Computed values

[r2SCAN+rVV10 with HSE06 band edges] ZnIn2Se2S2 (No. 1): p-type limit of EF − EV = 0.95 eV, EC − EF at the n-type dopability limit = 0.07 eV
[r2SCAN with HSE06 band edges] HfSnO4 (Cmmm): p-type limit of EF − EV = 0.64 eV, EC − EF at the n-type dopability limit = -0.37 eV